DFT results

Crystal, Space group, Theory, Remark, Magnetic moment per atom [μ_B/atom]
triclinic Be6 N1 P3, "P1, triclinic", DFT-r2SCAN, -, 0.00
zinc-blende CdS, -, DFT-r2SCAN, -, 0.00
AuSiNS, P21/c, r2SCAN+rVV10, -, 0.00
Ni4PdPt, Pmm2, DFT-r2SCAN, -, 0.68
trigonal La2 Pd12 Si7, "P-3, trigonal", DFT-r2SCAN, -, 0.00
Y2WN4, I4/mmm, DFT-r2SCAN, -, 0.00
triclinic Bi2 Te5 V1, "P-1, triclinic", r2SCAN+rVV10, the magnetic order is undecided, 0.20
rhombohedral N2 Sn1 Sr1, "R-3m, rhombohedral", r2SCAN+rVV10, -, 0.00
tetragonal C1 Cr1 Hf1 V1, "P4/nmm, tetragonal", DFT-r2SCAN, -, 0.00
monoclinic F7 In1 Pd2, "P2/m, monoclinic", DFT-r2SCAN, -, 0.00
rhombohedral Fe3 O6 W1, "R-3, rhombohedral", r2SCAN+U, the magnetic order is undecided, 0.00
Mo3N, P6322, DFT-r2SCAN, -, 0.00
AgHg2GaS4, I-4, DFT-r2SCAN, -, 0.00
ZnFeInO4, P21/c, r2SCAN+U, -, 0.00
cubic Nb3 Ni1, "Pm-3n, cubic", DFT-r2SCAN, -, 0.00
Lu4O5, I212121, DFT-r2SCAN, -, 0.00
trigonal Ge2 Ru3 V1, "P-3m1, trigonal", DFT-r2SCAN, -, 0.00
monoclinic Li1 O4 Tc1, "P21/c, monoclinic", DFT-r2SCAN, -, 0.00
trigonal O6 Os2 Pb1, "P-31m, trigonal", DFT-r2SCAN, -, 0.00
hexagonal Ge3 La1 Nb1, "P63/mmc, hexagonal", DFT-r2SCAN, -, 0.00
rhombohedral Co3 Ni5 Sc2, "R-3m, rhombohedral", DFT-r2SCAN, the magnetic order is undecided, 0.00
monoclinic Bi1 Se5 Sr2 Y1, "C2/m, monoclinic", r2SCAN+rVV10, -, 0.00
monoclinic Si1 Zr6, "C2/m, monoclinic", DFT-r2SCAN, -, 0.00
Y5AsP3, Cm, DFT-HSE06, -, 0.00